DFT results

Q: What does DFT-r2SCAN give for Mg1 Sr5 (P-62m, #189)?
A: The atomic volume is 49 Å^3/atom.

Q: What does DFT-PBEsol give for Cu1 Mg2 Si4 Sr2 Zn3 (Cm, #8)?
A: The atomic volume is 19 Å^3/atom.